Computed values

At the r2SCAN meta-GGA level, GeSc2S4 (C2/m) (remark: doubtful) shows an effective mass of electrons of 0.71 mₑ.